Simulation summary

compound, space group, case, method, remark, result
near-interfacial oxygen vacancy in the Si4O5N2/Si(001) system, -, "1.9 Å into the amorphous Si4O5N2 from interface 1, total charge 0, reaction: Si-Si + HF → Si-F + H-Si", HSE06 hybrid DFT, one path at one site in one model; not checked against measurements, forward energy barrier 0.76 eV; backward barrier 2.28 eV; energy of reaction (final minus initial state) -1.52 eV
low quartz (silicon dioxide), -, "Sn substituting for Si complexed with a Li interstitial defect, ground-state configuration in each charge state", DD-r2SCAN, not checked against measurements, "minimum eigenvalue of the elastic dipole tensor P(q = +1), electron chemical potential at the VBM (positive for a defect that expands the host) 0.7 eV; intermediate principal component of the defect elastic dipole in charge state +1, Fermi energy at the valence-band maximum, positive for a defect that expands the host 1.4 eV; most positive principal value of the elastic dipole tensor for charge state +1, Fermi level pinned at the VBM (positive for an expansive defect) 8.8 eV"
single Cs adatom on a free-standing pristine InSe monolayer, -, -, RPBE on r2SCAN+rVV10 geometries, not checked against measurements, energy barrier for passing through the monolayer from the landing site 2.94 eV
surface reaction CH3OH(ad) → CH2OH(ad) + H(ad) on ethylbenzene-modified Mo(321) (1.2 molecules nm⁻²), -, "1.67 nm² cell, PhEt: ethylbenzene", optB88-vdW//rev-vdW-DF2, not checked against measurements, "surface reaction energy ΔE, each adsorbate in its own cell -0.62 eV"
model 3 of the SiO2/Si(001) interface, -, O atom (bonded to 2 Si at 1.62 to 1.64 Å with an angle of 140°; 4.1 Å from the defect's centre; 0.6 Å into the amorphous SiO2 from the interface) at a Si vacancy with added H (charge -1; 3.0 Å into the Si from the interface) in a stack, HSE06 ΔSCF, atoms' shifts narrowly missed their lab check; one small model of the interface; atoms move off their sites, O 1s CLS vs. the same atom with the defect absent -0.40 eV
B-niobium(V) oxide, -, N interstitial defect, HSE06 hybrid DFT, a lower state may be missing; the guest may have taken a host atom's site; an unsure finite-size correction; the host's gap is unsure; this method missed its lab check, ε(+5/+3) − Ev 2.23 eV; Ec − ε(+5/+3) 1.85 eV
SiF4 adsorbate on the Si-terminated (011) surface of PtSi (axis setting b < a < c) precovered with 10.1 Si atoms per nm², -, slab cell with a surface area of 1.58 nm², r2SCAN+rVV10//rev-vdW-DF2, the same calculation in rev-vdW-DF2 missed its lab check on clean surfaces, "adsorption energy, with more negative values meaning stronger binding -0.29 eV; coverage-induced change in adsorption energy from the clean surface (positive if weaker) -0.01 eV"
HfN, Fm-3m, Sc on Hf's site, r2SCAN meta-GGA, -, "q_Bader(Sc) 1.73 e; Sc site moment, m(Sc) 0 μ_B; Ω_rel -0.6 Å^3; closest Sc-N contact 2.26 Å"